1. tin substituting for indium together with added hydrogen near the amorphous HfO$_2$/amorphous In$_2$O$_3$ interface, 3.0 angstroms inside the In$_2$O$_3$ (amorphous) from interface 1: DFT-HSE06 (remark: one site in one model; one charge is only metastable; the glass itself may hold the carrier; includes a wider rearrangement of the stack; this method missed its lab check) transition level above valence band of amorphous In2O3 (+4/+3) 2.07 eV